Computed values

a-SiO₂/a-InGaZnO₄ stack (model 2), Si atom (bonded to 3 O at 1.59 to 1.64 Å and 1 F at 1.62 Å; bonded to the added F; 0.5 Å into the amorphous SiO2 from the interface) at an O vacancy with added H and F (charge +2; 0.9 Å into the amorphous InGaZnO4 from the interface) in a stack
functional: HSE06 ΔSCF
remark: atoms' shifts narrowly missed their lab check; one small model of the interface; the frozen core made Si's shifts 12% too large in test molecules
Si 2p CLS vs. mean BE inside defect-free a-SiO₂: 1.51 eV